Calculated properties

Within r²SCAN, an H atom (neighbours In at 1.79 Å (which has 5 O), In at 2.18 Å (5 O); nearest O at 2.76 and 2.79 Å) at an O vacancy holding two H (charge +2; as one H on metal and a hydroxyl; the missing O was bonded to 3 In and 1 Zn; nearest metals In at 2.0 Å, In at 2.3 Å, In at 2.4 Å, Zn at 2.4 Å and Zn at 3.0 Å) in amorphous InGaZnO4 (a-InGaZnO4) (remark: such values missed their lab check, which had only other elements; a learned potential made the glass) is found to have a quadrupole coupling C_Q of ²H of 0.057 MHz and a field-gradient asymmetry η of 0.08. Within r²SCAN, an H atom (neighbours Zn at 1.64 Å (which has 3 O), In at 2.09 Å (5 O), In at 2.31 Å (4 O); nearest O at 2.36 and 2.36 Å) at interstitial H (charge -1; as H on metal; nearest metals Zn at 1.6 Å, In at 2.1 Å, In at 2.3 Å, Zn at 2.6 Å and Zn at 3.1 Å) in amorphous oxide of In and Zn in the atomic ratio 1:1 (remark: such values missed their lab check, which had only other elements; a learned potential made the glass; usually not the lowest form at this charge; includes a lasting rearrangement of the glass) is found to have a quadrupole coupling C_Q of ²H of 0.046 MHz and a field-gradient asymmetry η of 0.66. Within r²SCAN, an H atom (of a hydroxyl; nearest O at 0.967 and 2.49 Å; its O has Zn at 1.89 Å (which has 4 O), Zn at 2.13 Å (6 O)) at interstitial H (charge -1; as a hydroxyl; nearest metals Ga at 2.3 Å, Zn at 2.3 Å, Zn at 2.4 Å, Zn at 2.6 Å and Zn at 2.7 Å) in amorphous oxide of Ga and Zn in the atomic ratio 1:2 (remark: such values missed their lab check, which had only other elements; a learned potential made the glass; metals trap two of the electrons, and in HSE06 such forms are almost never as stable as charge +1; includes a lasting rearrangement of the glass) is found to have a quadrupole coupling C_Q of ²H of 0.295 MHz and a field-gradient asymmetry η of 0.04. An H atom (neighbours Ga at 1.66 Å (which has 3 O), Zn at 1.77 Å (3 O); nearest O at 2.79 and 2.84 Å) at an O vacancy holding one H (charge +1; as H on metal; the missing O was bonded to 1 Ga and 2 Zn; nearest metals Ga at 1.8 Å, Zn at 2.0 Å, Zn at 2.5 Å, Zn at 3.5 Å and Zn at 3.7 Å) in amorphous oxide with a metal composition of In:Ga:Zn = 1:1:2 was studied in LAK on r2SCAN geometries (remark: such values missed their lab check, which had only other elements; a learned potential made the glass), where its quadrupole coupling C_Q of ²H equals 0.070 MHz and its field-gradient asymmetry η equals 0.27. An H atom (of a hydroxyl; nearest O at 0.973 and 2.05 Å; its O has Ga at 1.86 Å (which has 4 O), In at 2.31 Å (6 O), Zn at 2.39 Å (5 O)) at interstitial H (charge +1; as a hydroxyl; nearest metals Ga at 2.4 Å, In at 2.5 Å, Zn at 2.8 Å, Ga at 2.9 Å and In at 3.4 Å) in amorphous In-Ga-Zn oxide (In:Ga:Zn = 2:2:1) was studied in HSE06 on r2SCAN geometries (remark: such values missed their lab check, which had only other elements; a learned potential made the glass), where its quadrupole coupling C_Q of ²H equals 0.276 MHz and its field-gradient asymmetry η equals 0.05. Within HSE06 on r2SCAN geometries, an H atom (of a hydroxyl; nearest O at 0.978 and 2.06 Å; its O has Zn at 1.97 Å (which has 4 O), Ga at 2.07 Å (5 O), Ga at 2.11 Å (5 O)) at an O vacancy holding two H (charge +2; as one H on metal and a hydroxyl; the missing O was bonded to 1 In and 3 Zn; nearest metals In at 2.0 Å, Zn at 2.1 Å, Zn at 2.3 Å, Zn at 2.8 Å and Zn at 3.1 Å) in amorphous oxide with a metal composition of In:Ga:Zn = 3:1:1 (remark: such values missed their lab check, which had only other elements; a learned potential made the glass) is found to have a quadrupole coupling C_Q of ²H of 0.262 MHz and a field-gradient asymmetry η of 0.02. An H atom (of a hydroxyl; nearest O at 0.979 and 1.99 Å; its O has Ga at 1.93 Å (which has 4 O), Zn at 2.12 Å (4 O), Zn at 2.37 Å (3 O)) at interstitial H (charge -1; as a hydroxyl; nearest metals Zn at 2.3 Å, Zn at 2.4 Å, Ga at 2.5 Å, Zn at 2.5 Å and Zn at 2.6 Å) in amorphous Ga-Zn oxide (Ga:Zn = 1:5) was studied in LAK on r2SCAN geometries (remark: such values missed their lab check, which had only other elements; a learned potential made the glass; it may ionize in a larger cell; metals trap two of the electrons, and in HSE06 such forms are almost never as stable as charge +1; includes a lasting rearrangement of the glass), where its quadrupole coupling C_Q of ²H equals 0.249 MHz and its field-gradient asymmetry η equals 0.03. Within LAK on r2SCAN geometries, an H atom (neighbours Ga at 1.77 Å (which has 3 O), Ga at 1.91 Å (3 O), Zn at 1.98 Å (4 O); nearest O at 2.75 and 2.80 Å) at an O vacancy holding two H (charge +2; as one H on metal and a hydroxyl; the missing O was bonded to 2 Ga and 1 Zn; nearest metals Ga at 1.8 Å, Zn at 1.9 Å, Ga at 2.0 Å, Ga at 3.2 Å and Ga at 3.4 Å) in amorphous In-Ga-Zn oxide (In:Ga:Zn = 1:1:4) (remark: such values missed their lab check, which had only other elements; a learned potential made the glass; the sign means little, as η is near 1) is found to have a quadrupole coupling C_Q of ²H of -0.041 MHz and a field-gradient asymmetry η of 0.91. Within r²SCAN, an H atom (of a hydroxyl; nearest O at 0.982 and 2.13 Å; its O has Zn at 2.12 Å (which has 4 O), In at 2.19 Å (5 O), In at 2.20 Å (6 O)) at interstitial H (charge +1; as a hydroxyl; nearest metals In at 2.5 Å, In at 2.6 Å, Zn at 2.8 Å, In at 3.1 Å and Ga at 3.3 Å) in amorphous oxide with a metal composition of In:Ga:Zn = 10:1:1 (remark: such values missed their lab check, which had only other elements; a learned potential made the glass) is found to have a quadrupole coupling C_Q of ²H of 0.248 MHz and a field-gradient asymmetry η of 0.04. Within r²SCAN, an H atom (neighbours Ga at 1.58 Å (which has 3 O), In at 2.24 Å (5 O); nearest O at 2.64 and 2.64 Å) at interstitial H (charge -1; as H on metal; nearest metals Ga at 1.6 Å, In at 2.2 Å, Zn at 3.2 Å, Zn at 3.3 Å and Zn at 3.3 Å) in amorphous oxide with a metal composition of In:Ga:Zn = 3:1:2 (remark: such values missed their lab check, which had only other elements; a learned potential made the glass; usually not the lowest form at this charge) is found to have a quadrupole coupling C_Q of ²H of 0.078 MHz and a field-gradient asymmetry η of 0.11. Within LAK on r2SCAN geometries, an H atom (neighbours In at 1.82 Å (which has 5 O), In at 2.00 Å (5 O); nearest O at 2.74 and 2.76 Å) at an O vacancy holding two H (charge 0; as two H on metals; the missing O was bonded to 3 In; nearest metals In at 2.1 Å, In at 2.1 Å, In at 2.1 Å, Ga at 3.2 Å and Zn at 3.7 Å) in amorphous oxide with a metal composition of In:Ga:Zn = 1:2:1 (remark: such values missed their lab check, which had only other elements; a learned potential made the glass) is found to have a quadrupole coupling C_Q of ²H of 0.042 MHz and a field-gradient asymmetry η of 0.75. Within HSE06 on r2SCAN geometries, an H atom (neighbours Zn at 1.66 Å (which has 3 O), Zn at 1.81 Å (3 O); nearest O at 2.73 and 2.86 Å) at an O vacancy holding one H (charge +1; as H on metal; the missing O was bonded to 4 Zn; nearest metals Zn at 2.0 Å, Zn at 2.1 Å, Zn at 2.2 Å, Zn at 2.6 Å and Zn at 3.6 Å) in amorphous oxide of In and Zn in the atomic ratio 1:5 (remark: such values missed their lab check, which had only other elements; a learned potential made the glass; includes a lasting rearrangement of the glass) is found to have a quadrupole coupling C_Q of ²H of 0.057 MHz and a field-gradient asymmetry η of 0.44. An H atom (of a hydroxyl; nearest O at 1.001 and 1.63 Å; its O has Zn at 2.06 Å (which has 4 O), Zn at 2.11 Å (4 O), In at 2.25 Å (6 O)) at interstitial H (charge +1; as a hydroxyl; nearest metals Zn at 2.4 Å, Zn at 2.5 Å, In at 2.5 Å, Zn at 2.5 Å and Ga at 2.6 Å) in amorphous In-Ga-Zn oxide (In:Ga:Zn = 5:1:6) was studied in r²SCAN (remark: such values missed their lab check, which had only other elements; a learned potential made the glass), where its quadrupole coupling C_Q of ²H equals 0.188 MHz and its field-gradient asymmetry η equals 0.07. An H atom (neighbours Zn at 1.76 Å (which has 3 O), In at 1.84 Å (5 O); nearest O at 2.59 and 2.60 Å) at an O vacancy holding one H (charge +1; as H on metal; the missing O was bonded to 3 In and 1 Zn; nearest metals Zn at 2.2 Å, In at 2.2 Å, In at 2.3 Å, In at 2.3 Å and Zn at 3.4 Å) in amorphous oxide of In and Zn in the atomic ratio 2:1 was studied in HSE06 on r2SCAN geometries (remark: such values missed their lab check, which had only other elements; a learned potential made the glass), where its quadrupole coupling C_Q of ²H equals 0.066 MHz and its field-gradient asymmetry η equals 0.23. Within LAK on r2SCAN geometries, an H atom (neighbours In at 1.98 Å (which has 5 O), In at 2.02 Å (5 O); nearest O at 2.46 and 2.52 Å) at interstitial H (charge -1; as H on metal; nearest metals In at 2.0 Å, In at 2.0 Å, In at 2.7 Å, In at 3.1 Å and In at 3.2 Å) in amorphous In-Zn oxide (In:Zn = 5:1) (remark: such values missed their lab check, which had only other elements; a learned potential made the glass; usually not the lowest form at this charge; includes a lasting rearrangement of the glass) is found to have a quadrupole coupling C_Q of ²H of 0.044 MHz and a field-gradient asymmetry η of 0.09. Within LAK on r2SCAN geometries, an H atom (neighbours Zn at 1.72 Å (which has 3 O), Zn at 1.98 Å (4 O), In at 2.06 Å (4 O); nearest O at 2.67 and 2.74 Å) at an O vacancy holding one H (charge -1; as H on metal; the missing O was bonded to 1 In and 2 Zn; nearest metals Zn at 1.8 Å, Zn at 2.0 Å, In at 2.2 Å, In at 3.2 Å and Zn at 3.3 Å) in amorphous oxide of In and Zn in the atomic ratio 1:2 (remark: such values missed their lab check, which had only other elements; a learned potential made the glass; it may ionize in a larger cell; metals trap two of the electrons, and in HSE06 such forms are almost never as stable as charge +1; the sign means little, as η is near 1) is found to have a quadrupole coupling C_Q of ²H of -0.038 MHz and a field-gradient asymmetry η of 1. Within LAK on r2SCAN geometries, an H atom (neighbours Zn at 1.64 Å (which has 3 O), Ga at 2.01 Å (3 O); nearest O at 2.69 and 2.72 Å) at an O vacancy holding one H (charge -1; as H on metal; the missing O was bonded to 2 Ga and 2 Zn; nearest metals Ga at 1.5 Å, Ga at 1.6 Å, Zn at 1.9 Å, Zn at 2.4 Å and Zn at 2.9 Å) in amorphous oxide of Ga and Zn in the atomic ratio 1:1 (remark: such values missed their lab check, which had only other elements; a learned potential made the glass; metals trap two of the electrons, and in HSE06 such forms are almost never as stable as charge +1) is found to have a quadrupole coupling C_Q of ²H of 0.057 MHz and a field-gradient asymmetry η of 0.15. An H atom (neighbours In at 1.75 Å (which has 5 O), In at 1.88 Å (5 O); nearest O at 2.46 and 2.61 Å) at interstitial H (charge -1; as H on metal; nearest metals In at 1.8 Å, In at 1.9 Å, Ga at 2.8 Å, In at 3.4 Å and Ga at 3.5 Å) in amorphous oxide with a metal composition of In:Ga:Zn = 2:1:1 was studied in HSE06 on r2SCAN geometries (remark: such values missed their lab check, which had only other elements; a learned potential made the glass; usually not the lowest form at this charge), where its quadrupole coupling C_Q of ²H equals 0.080 MHz and its field-gradient asymmetry η equals 0.24. Within HSE06 on r2SCAN geometries, an H atom (neighbours Zn at 1.68 Å (which has 4 O), Zn at 1.76 Å (4 O), Zn at 1.94 Å (4 O); nearest O at 2.44 and 2.50 Å) at interstitial H (charge -1; as H on metal; nearest metals Zn at 1.7 Å, Zn at 1.8 Å, Zn at 1.9 Å, In at 3.3 Å and In at 3.3 Å) in amorphous oxide with a metal composition of In:Ga:Zn = 5:1:3 (remark: such values missed their lab check, which had only other elements; a learned potential made the glass; usually not the lowest form at this charge) is found to have a quadrupole coupling C_Q of ²H of -0.037 MHz and a field-gradient asymmetry η of 0.62. Within HSE06 on r2SCAN geometries, an H atom (neighbours Zn at 1.61 Å (which has 3 O), In at 1.82 Å (4 O); nearest O at 2.25 and 2.49 Å) at interstitial H (charge -1; as H on metal; nearest metals Zn at 1.6 Å, In at 1.8 Å, In at 3.0 Å, Ga at 3.2 Å and In at 3.2 Å) in amorphous In-Ga-Zn oxide (In:Ga:Zn = 4:1:1) (remark: such values missed their lab check, which had only other elements; a learned potential made the glass; usually not the lowest form at this charge) is found to have a quadrupole coupling C_Q of ²H of 0.063 MHz and a field-gradient asymmetry η of 0.61.